{"compound": "P42/nmc tetragonal ZrO₂, Y on 6.25% of cation sites, compensating O vacancies on 1.56% of O sites", "system": "film constrained in plane to the (001) net of the polar phase, biaxially strained by +1%, own lowest-energy orientation, alloy modeled by one Zr₃₀Y₂O₆₃ SQS", "method": "r²SCAN+rVV10", "remark": "this method missed its lab check", "total energy relative to the ferroelectric orthorhombic (Pca2_1) film [meV per formula unit]": 15.7}